crystal; symmetry; system; theory; remark; isotropic ⁶⁹Ga hyperfine coupling a [MHz]; axial ⁶⁹Ga hyperfine coupling b (A∥ = a + 2b) [MHz]
zinc-blende GaAs; No. 216; (Ga(As) + V(As)) complex, charge 0, spin 1/2, about C1 symmetry, nucleus: Ga with 3 As at 2.43 to 2.51 Å and 1 Ga at 2.48 Å, 2.48 Å from the atom with the most spin; DD-PBE0 on HSE06 geometries; the isotropic part lacks core polarization; 437; 34.8